Simulation summary

formula  space group  method  result
trigonal strontium calcium zinc silicide SrCaZn2Si2  P-3m1  MACE-MPA-0 (machine-learned potential)  Voigt–Reuss–Hill shear modulus 31.94 GPa; Young's modulus E in the Hill approximation 77.43 GPa; elastic tensor component C11 121.4 GPa; elastic tensor component C12 25.38 GPa; elastic tensor component C13 30.03 GPa; elastic tensor component C33 41.44 GPa
tetragonal magnesium mercury oxide Mg3HgO4  P4/mmm  r2SCAN+rVV10  electronic density of states near the Fermi level (within about 0.2 eV) 0.042 states/eV per atom
monoclinic SrCaPb2TeSe3  Pm  LDA  direction-averaged hole mass mh (harmonic mean) 0.258 m_0
tetragonal Zr-Ti-Ag compound ZrTiAg  P4/mmm  PBEsol  bulk resistivity × MFP, basal plane 18.37 10⁻¹⁶ Ω m²; c-axis resistivity scaling figure of merit (ρ0λ) 14.61 10⁻¹⁶ Ω m²; Poisson's ratio νH in the Hill approximation 0.344; longitudinal sound speed in the polycrystalline material 4.818 km/s; polycrystalline transverse sound velocity 2.348 km/s; Debye temperature (elastic) 296.6 K